Calculated properties

α-cristobalite SiO2(101) with 4.9 single silanols per nm², O atom (in C4H12NOSi; bonded to C and Si; accepting an H bond from O) of the adsorbed product of the step O-SiMe2(NMe2)* + N2O → O-SiMe(NMe2)(OMe)* + N2 (earlier: SiMe2(NMe2)2 binds at O-H and loses NMe2 as HNMe2), coverage 0.61 per nm² / HSE06 ΔSCF on r2SCAN+rVV10 geometries (remark: its lab check passed, but had no case like this; the product may have lower forms) / core-level O 1s binding energy (from the vacuum level of the adsorbate-free surface, calibrated to one measured line): 538.34 eV / core-level O 1s binding-energy shift (relative to the substrate's own line): 0.39 eV